Computed values

r2SCAN meta-GGA run on SiGe(110) covered by PdSn₄ finished: interfacial energy = 0.63 J m-2
r2SCAN meta-GGA run on Si(001) covered by RhSi, with Li segregation finished: interfacial energy = 1.06 J m-2
r2SCAN meta-GGA run on Bi on BP(110) finished: interfacial energy = 1.69 J m-2
r2SCAN meta-GGA run on AlGaAs₂(001) covered by ErPt₃ finished: interfacial energy = 0.60 J m-2